Calculated properties

## MnAl2O4 spinel (Fd-3m)
r2SCAN+U results
ΔE_rxn for sulfiding with H₂S: -0.41 eV per H₂S